First-principles data

Formula  Case  Functional  Remark  Result
amorphous InGaZnO4 of low density (5.53 g/cm³)  O atom (bonded to 1 In and 2 Zn; 3.01 Å from the defect) at two interstitial H from a split H2 (charge 0; as one H on metal and a hydroxyl; the metals nearest to either H are Zn at 1.6 Å, Ga at 2.4 Å, Zn at 2.5 Å, Ga at 2.6 Å and Zn at 2.7 Å)  HSE06 on r2SCAN geometries  such values missed their lab check; a learned potential made the glass  quadrupole coupling C_Q of ¹⁷O 5.12 MHz
amorphous oxide with a metal composition of In:Ga:Zn = 1:3:6  O atom (bonded to 1 In and 3 Zn at 1.93 to 2.19 Å), quenched sample no. 8, free of defects  LAK on r2SCAN geometries  such values missed their lab check; a learned potential made the glass  quadrupole coupling C_Q of ¹⁷O 1.67 MHz
amorphous oxide with a metal composition of In:Ga:Zn = 2:1:2  O atom (bonded to 2 In and 1 Zn; 3.31 Å from the defect) at interstitial H (charge +1; as a hydroxyl; nearest metals In at 2.5 Å, In at 2.5 Å, In at 2.7 Å, Zn at 3.0 Å and In at 3.3 Å)  HSE06 on r2SCAN geometries  such values missed their lab check; a learned potential made the glass; the sign means little, as η is near 1  quadrupole coupling C_Q of ¹⁷O -5.17 MHz
amorphous oxide with a metal composition of In:Ga:Zn = 1:1:4  O atom (bonded to 2 In and 2 Zn; 3.67 Å from the defect) at an O vacancy with one H 3.6 Å away (charge -1; as H on metal; the missing O was bonded to 2 In and 2 Zn; the metals nearest to the vacant site are In at 1.8 Å, In at 2.1 Å, Zn at 2.3 Å, Zn at 2.4 Å and In at 3.5 Å)  r2SCAN  such values missed their lab check; a learned potential made the glass; it may ionize in a larger cell; metals trap two of the electrons, and in HSE06 such forms are almost never as stable as charge +1  quadrupole coupling C_Q of ¹⁷O 3.37 MHz; field-gradient asymmetry η 0.72